Task: estimate the r2SCAN result for SrZnGe (P63/mmc).
Answer: plasma frequency 1.39 eV, rms Fermi velocity 3.46 ×10⁵ m/s, resistivity times mean free path 112 ×10⁻¹⁶ Ω m², lowest plasma frequency 0.74 eV, highest plasma frequency 1.62 eV and resistivity times mean free path along best axis 85.9 ×10⁻¹⁶ Ω m²